First-principles data

the reaction CH3C(O)2CHC(CH2)O* → CH3C(O)2CHC(CH)O* + H* on Ir(100) | r2SCAN+rVV10//rev-vdW-DF2 (remark: the same calculation in rev-vdW-DF2 missed its lab check) | activation barrier from the adsorbed reactant: 0.68 eV